Computed values

- monoclinic HfO2 (#14), C_i center, charge +2, C1 symmetry, atom: the defect's C, with 2 O and 2 Hf as neighbours: r²SCAN Einstein wavenumber ν̃_E in the stiffest direction with the remaining atoms held fixed 1068 cm-1, single-atom vibrational frequency along the axis of intermediate stiffness with all other atoms frozen 973 cm-1, Einstein wavenumber along the softest principal axis (all other atoms fixed) 568 cm-1
- 4H-CSi, Cl_C–P_C complex, 4H polytype, charge -1, C1 symmetry, atom: the defect's P, with 4 Si as neighbours: r²SCAN Einstein wavenumber ν̃_E in the stiffest direction with the remaining atoms held fixed 527 cm-1, single-atom vibrational frequency along the axis of intermediate stiffness with all other atoms frozen 500 cm-1, Einstein wavenumber along the softest principal axis (all other atoms fixed) 424 cm-1
- diamond cubic Si (Fd-3m), Au on Si's site next to B on Si's site, charge +1, C3v symmetry, atom: the defect's B, with 3 Si and 1 Au as neighbours: r²SCAN Einstein wavenumber ν̃_E in the stiffest direction with the remaining atoms held fixed 535 cm-1, single-atom vibrational frequency along the axis of intermediate stiffness with all other atoms frozen 534 cm-1, Einstein wavenumber along the softest principal axis (all other atoms fixed) 435 cm-1
- beta-N4Si3, Ge_Si–H_i complex, charge +1, C1 symmetry, atom: the defect's H, with 1 N as neighbours: r²SCAN Einstein wavenumber ν̃_E in the stiffest direction with the remaining atoms held fixed 2393 cm-1, single-atom vibrational frequency along the axis of intermediate stiffness with all other atoms frozen 1369 cm-1, Einstein wavenumber along the softest principal axis (all other atoms fixed) 1347 cm-1
- α-quartz O2Si, Hf_Si–H_i complex, charge -1, C1 symmetry, atom: the defect's H, with 1 Si, 1 Hf and 1 O as neighbours: r²SCAN Einstein wavenumber ν̃_E in the stiffest direction with the remaining atoms held fixed 1640 cm-1, single-atom vibrational frequency along the axis of intermediate stiffness with all other atoms frozen 1339 cm-1, Einstein wavenumber along the softest principal axis (all other atoms fixed) 980 cm-1
- beta-Ga2O3 (C2/m), interstitial H next to interstitial O, charge +1, at a 3-fold site of O, C1 symmetry, atom: the defect's O, with 1 O, 1 H and 1 Ga as neighbours: r²SCAN Einstein wavenumber ν̃_E in the stiffest direction with the remaining atoms held fixed 804 cm-1, single-atom vibrational frequency along the axis of intermediate stiffness with all other atoms frozen 526 cm-1, Einstein wavenumber along the softest principal axis (all other atoms fixed) 215 cm-1